Q: What does r2SCAN + SOC give for Ni₅Pd in Pmmn, orthorhombic?
A: The magnetocrystalline anisotropy coefficient is 0.071 MJ/m³ and the E_MAE is 0.0060 meV per magnetic atom.

Task: estimate the r2SCAN + SOC result for Hf₅Mn₄Ni in P4/mmm, tetragonal.
Answer: magnetocrystalline anisotropy coefficient 7.19 MJ/m³ and E_MAE 3.7 meV per magnetic atom

Task: estimate the r2SCAN + SOC result for Mn₄SbSe₈ in R-3m, rhombohedral.
Answer: magnetocrystalline anisotropy coefficient -0.058 MJ/m³ and E_MAE -0.028 meV per magnetic atom

Task: estimate the r2SCAN + SOC result for LaMnAs2 in I4/mmm.
Answer: magnetocrystalline anisotropy coefficient 0.77 MJ/m³ and E_MAE 0.43 meV per magnetic atom

Task: estimate the r2SCAN + SOC result for YScCo2Ge2 in P-3m1.
Answer: magnetocrystalline anisotropy coefficient -0.12 MJ/m³ and E_MAE -0.037 meV per magnetic atom

Q: What does r2SCAN + SOC give for MnFeZn₂ in P4mm, tetragonal?
A: The magnetocrystalline anisotropy coefficient is -0.98 MJ/m³ and the E_MAE is -0.17 meV per magnetic atom.

Q: What does r2SCAN + SOC give for La₂Mg₄FeCu in Amm2, orthorhombic?
A: The magnetocrystalline anisotropy coefficient is 0.16 MJ/m³ and the E_MAE is 0.19 meV per magnetic atom.

Q: What does r2SCAN + SOC give for MnCrGeO₆ in P4₂nm, tetragonal?
A: The magnetocrystalline anisotropy coefficient is 0.084 MJ/m³ and the E_MAE is 0.022 meV per magnetic atom.

Task: estimate the r2SCAN + SOC result for Ni₂Pd₆Pt in C2/m, monoclinic.
Answer: magnetocrystalline anisotropy coefficient 0.15 MJ/m³ and E_MAE 0.059 meV per magnetic atom

Q: What does r2SCAN + SOC give for Ni₂MnIn in I4/mmm, tetragonal?
A: The magnetocrystalline anisotropy coefficient is -0.52 MJ/m³ and the E_MAE is -0.059 meV per magnetic atom.

Q: What does r2SCAN + SOC give for Cr₂NiRu in I4/mmm, tetragonal?
A: The magnetocrystalline anisotropy coefficient is -0.015 MJ/m³ and the E_MAE is -0.0023 meV per magnetic atom.

Task: estimate the r2SCAN + SOC result for Y₂MnIr₄P₃ in P-4m2, tetragonal.
Answer: magnetocrystalline anisotropy coefficient 4.64 MJ/m³ and E_MAE 4.7 meV per magnetic atom

Q: What does r2SCAN + SOC give for Rh2Pd5Pt5 in C2/m?
A: The magnetocrystalline anisotropy coefficient is 1.34 MJ/m³, the E_MAE is 0.75 meV per magnetic atom, the anisotropy field is 7.9 T, the magnetic hardness parameter κ is 3.04 and the theoretical maximum energy product is 36 kJ/m³.

Task: estimate the r2SCAN + SOC result for CrNi4Zn3 in P4/mmm.
Answer: magnetocrystalline anisotropy coefficient 0.20 MJ/m³ and E_MAE 0.11 meV per magnetic atom

Q: What does r2SCAN + SOC give for Sc₂MgMnC in P4/mmm, tetragonal?
A: The magnetocrystalline anisotropy coefficient is -0.16 MJ/m³ and the E_MAE is -0.083 meV per magnetic atom.

Task: estimate the r2SCAN + SOC result for Co₅GaAl₄ in P4/mmm, tetragonal.
Answer: magnetocrystalline anisotropy coefficient 0.13 MJ/m³ and E_MAE 0.018 meV per magnetic atom

Task: estimate the r2SCAN + SOC result for CrZn₈ in I4/mmm, tetragonal.
Answer: magnetocrystalline anisotropy coefficient -0.019 MJ/m³ and E_MAE -0.015 meV per magnetic atom

Q: What does r2SCAN + SOC give for Ti₂MnNiPt₂Ga₂ in P-4m2, tetragonal?
A: The magnetocrystalline anisotropy coefficient is 0.52 MJ/m³ and the E_MAE is 0.37 meV per magnetic atom.

Q: What does r2SCAN + SOC give for TiTa₄Fe₅ in P4/mmm, tetragonal?
A: The magnetocrystalline anisotropy coefficient is 0.039 MJ/m³ and the E_MAE is 0.0069 meV per magnetic atom.

Q: What does r2SCAN + SOC give for Co₇Pd in P-6m2, hexagonal?
A: The magnetocrystalline anisotropy coefficient is -0.090 MJ/m³ and the E_MAE is -0.0072 meV per magnetic atom.

Q: What does r2SCAN + SOC give for Ag₂TiV₂S₆ in C2/m, monoclinic?
A: The magnetocrystalline anisotropy coefficient is 0.024 MJ/m³ and the E_MAE is 0.017 meV per magnetic atom.

Q: What does r2SCAN + SOC give for YMn₃(BO₃)₄ in R3, rhombohedral?
A: The magnetocrystalline anisotropy coefficient is 0.17 MJ/m³, the E_MAE is 0.071 meV per magnetic atom, the anisotropy field is 0.61 T, the magnetic hardness parameter κ is 0.66 and the theoretical maximum energy product is 99 kJ/m³.

Q: What does r2SCAN + SOC give for K₂TcI₂Br₄ in C2/m, monoclinic?
A: The magnetocrystalline anisotropy coefficient is 0.011 MJ/m³ and the E_MAE is 0.021 meV per magnetic atom.

Q: What does r2SCAN + SOC give for V₄Ru₅Pd in P4/mmm, tetragonal?
A: The magnetocrystalline anisotropy coefficient is 0.0022 MJ/m³ and the E_MAE is 0.0010 meV per magnetic atom.